Computed values

[HSE06 ΔSCF on r2SCAN+rVV10 geometries] bare, unpassivated (0001) surface of the α polymorph of Al2O3, Se atom (bonded to 2 H, and to Al of the surface) of intact adsorbed H2Se, coverage = 0.73/nm2 (remark: not checked against measurements; at best metastable, as a reacted form is lower): ΔBE(Se 3d5/2) vs. gas-phase H2Se (reference Se bonded to 2 H) = -0.36 eV